Calculated properties

- Ni(CH₃N(CH₃)CH₂C(CH₃)O)* on Al-terminated NiAl(100): rev-vdW-DF2 adsorbate Ni–N bond length 1.99 Å, max. C-N bond length (adsorbate) 1.50 Å